{"compound": "baddeleyite (zirconia)", "system": "v_O-Si_Zr complex, charge -1, spin 1/2, on the O site with 3 Zr at a mean 2.09 Å, about C1 symmetry, nucleus: Zr with 6 O at 2.03 to 2.31 Å and 1 Si at 2.77 Å, 2.77 Å from the atom with the most spin", "method": "r2SCAN on HSE06 geometries", "remark": "the isotropic part lacks core polarization; in a test radical the isotropic part was over 25% off the all-electron value", "b(⁹¹Zr) (axial hf coupling, A∥ = a + 2b) [MHz]": -9.28}